Ca$_{2}$Ga$_{2}$Se$_{2}$S$_{3}$ in #61 | DFT-r2SCAN | calculated smallest direct gap: 2.45 eV
tetragonal BaSe$_{3}$ (100)/InSe (0001) [P$\bar{6}$m2] junction | r2SCAN+rVV10 with HSE06 band edges | valence-band edge of BaSe$_{3}$ above that of InSe: -0.113 eV | conduction-band edge of BaSe$_{3}$ above that of InSe: 0.643 eV